anisotropic Eliashberg theory in r2SCAN predicts that BaZnGe3 (space group No. 107) has a superconducting temperature by anisotropic Eliashberg theory in r2SCAN, with any correction for spin-orbit coupling of 2.0 K. anisotropic Eliashberg theory in r2SCAN gives vanadium disilicide (VSi2) (space group No. 70) (spin-orbit: if heavy) a superconducting temperature by anisotropic Eliashberg theory in r2SCAN, with any correction for spin-orbit coupling of 0.0 K. anisotropic Eliashberg theory in r2SCAN gives Ba2Ni2Cu (space group No. 164) (spin-orbit: if heavy) a superconducting temperature by anisotropic Eliashberg theory in r2SCAN, with any correction for spin-orbit coupling of 0.0 K. anisotropic Eliashberg theory in r2SCAN gives CaInSi (space group No. 156) (spin-orbit: if heavy) a superconducting temperature by anisotropic Eliashberg theory in r2SCAN, with any correction for spin-orbit coupling of 5.5 K. anisotropic Eliashberg theory in r2SCAN predicts that Al4Ge2SiBS4 (space group No. 156) (spin-orbit: if heavy) has a superconducting temperature by anisotropic Eliashberg theory in r2SCAN, with any correction for spin-orbit coupling of 0.6 K. anisotropic Eliashberg theory in r2SCAN gives LiAl3B8 (space group No. 191) (spin-orbit: if heavy) a superconducting temperature by anisotropic Eliashberg theory in r2SCAN, with any correction for spin-orbit coupling of 7.3 K. anisotropic Eliashberg theory in r2SCAN predicts that Tc7Ni (space group No. 187) (spin-orbit: if heavy) has a superconducting temperature by anisotropic Eliashberg theory in r2SCAN, with any correction for spin-orbit coupling of 12.9 K. anisotropic Eliashberg theory in r2SCAN predicts that Rb3Ag (space group No. 12) (spin-orbit: if heavy) has a superconducting temperature by anisotropic Eliashberg theory in r2SCAN, with any correction for spin-orbit coupling of 0.0 K. anisotropic Eliashberg theory in r2SCAN gives Sr2La (space group P4/nmm) (spin-orbit: if heavy) a superconducting temperature by anisotropic Eliashberg theory in r2SCAN, with any correction for spin-orbit coupling of 1.0 K. anisotropic Eliashberg theory in r2SCAN predicts that Zr3BN (space group No. 63) has a superconducting temperature by anisotropic Eliashberg theory in r2SCAN, with any correction for spin-orbit coupling of 2.0 K. anisotropic Eliashberg theory in r2SCAN predicts that Ba5O4 (space group No. 71) (spin-orbit: if heavy) has a superconducting temperature by anisotropic Eliashberg theory in r2SCAN, with any correction for spin-orbit coupling of 0.3 K. anisotropic Eliashberg theory in r2SCAN predicts that MgAl4Ti5N10 (space group No. 156) (spin-orbit: if heavy) has a superconducting temperature by anisotropic Eliashberg theory in r2SCAN, with any correction for spin-orbit coupling of 19.0 K. anisotropic Eliashberg theory in r2SCAN predicts that Nb3Cu (space group P4/nmm) (spin-orbit: if heavy) has a superconducting temperature by anisotropic Eliashberg theory in r2SCAN, with any correction for spin-orbit coupling of 5.4 K. anisotropic Eliashberg theory in r2SCAN gives Ni3ZnN (space group No. 194) a superconducting temperature by anisotropic Eliashberg theory in r2SCAN, with any correction for spin-orbit coupling of 15.2 K. anisotropic Eliashberg theory in r2SCAN gives Pd12P2H5 (space group Pmm2) (spin-orbit: if heavy) a superconducting temperature by anisotropic Eliashberg theory in r2SCAN, with any correction for spin-orbit coupling of 5.9 K. anisotropic Eliashberg theory in r2SCAN predicts that In3O2 (space group R-3m) (spin-orbit: if heavy) has a superconducting temperature by anisotropic Eliashberg theory in r2SCAN, with any correction for spin-orbit coupling of 2.0 K. anisotropic Eliashberg theory in r2SCAN gives Ti7Al (space group P-6m2) (spin-orbit: if heavy) a superconducting temperature by anisotropic Eliashberg theory in r2SCAN, with any correction for spin-orbit coupling of 2.7 K. anisotropic Eliashberg theory in r2SCAN predicts that Y3C2Cl2 (space group R-3m) (spin-orbit: if heavy) has a superconducting temperature by anisotropic Eliashberg theory in r2SCAN, with any correction for spin-orbit coupling of 0.0 K. anisotropic Eliashberg theory in r2SCAN gives BaAlGe (space group P63/mmc) (spin-orbit: if heavy) a superconducting temperature by anisotropic Eliashberg theory in r2SCAN, with any correction for spin-orbit coupling of 7.9 K. anisotropic Eliashberg theory in r2SCAN predicts that Y3InCN (space group No. 186) (spin-orbit: if heavy) has a superconducting temperature by anisotropic Eliashberg theory in r2SCAN, with any correction for spin-orbit coupling of 0.8 K. anisotropic Eliashberg theory in r2SCAN gives NiBe3 (space group No. 11) a superconducting temperature by anisotropic Eliashberg theory in r2SCAN, with any correction for spin-orbit coupling of 0.6 K. anisotropic Eliashberg theory in r2SCAN gives CoNiGe4 (space group No. 123) (spin-orbit: if heavy) a superconducting temperature by anisotropic Eliashberg theory in r2SCAN, with any correction for spin-orbit coupling of 0.0 K. anisotropic Eliashberg theory in r2SCAN predicts that LiMgB2 (space group No. 160) (spin-orbit: if heavy) has a superconducting temperature by anisotropic Eliashberg theory in r2SCAN, with any correction for spin-orbit coupling of 40.1 K. anisotropic Eliashberg theory in r2SCAN predicts that TiV4C4 (space group No. 12) (spin-orbit: if heavy) has a superconducting temperature by anisotropic Eliashberg theory in r2SCAN, with any correction for spin-orbit coupling of 0.0 K. anisotropic Eliashberg theory in r2SCAN gives ordered Zr0.75Ti0.25N (space group No. 12) a superconducting temperature by anisotropic Eliashberg theory in r2SCAN, with any correction for spin-orbit coupling of 13.0 K. anisotropic Eliashberg theory in r2SCAN predicts that Ti4CN3 (space group No. 166) has a superconducting temperature by anisotropic Eliashberg theory in r2SCAN, with any correction for spin-orbit coupling of 6.4 K. anisotropic Eliashberg theory in r2SCAN predicts that CoNi4Zn2Si8 (space group No. 12) (spin-orbit: if heavy) has a superconducting temperature by anisotropic Eliashberg theory in r2SCAN, with any correction for spin-orbit coupling of 0.6 K. anisotropic Eliashberg theory in r2SCAN predicts that ZrNb2C3 (space group I4/mmm) (spin-orbit: if heavy) has a superconducting temperature by anisotropic Eliashberg theory in r2SCAN, with any correction for spin-orbit coupling of 14.8 K. anisotropic Eliashberg theory in r2SCAN predicts that YTc2Si (space group No. 63) (spin-orbit: if heavy) has a superconducting temperature by anisotropic Eliashberg theory in r2SCAN, with any correction for spin-orbit coupling of 0.4 K. anisotropic Eliashberg theory in r2SCAN gives TiNb3 (space group No. 10) a superconducting temperature by anisotropic Eliashberg theory in r2SCAN, with any correction for spin-orbit coupling of 15.6 K. anisotropic Eliashberg theory in r2SCAN predicts that trigonal barium disilicide has a superconducting temperature by anisotropic Eliashberg theory in r2SCAN, with any correction for spin-orbit coupling of 0.1 K. anisotropic Eliashberg theory in r2SCAN gives BaPd2P2 (space group I4/mmm) (spin-orbit: if heavy) a superconducting temperature by anisotropic Eliashberg theory in r2SCAN, with any correction for spin-orbit coupling of 6.7 K.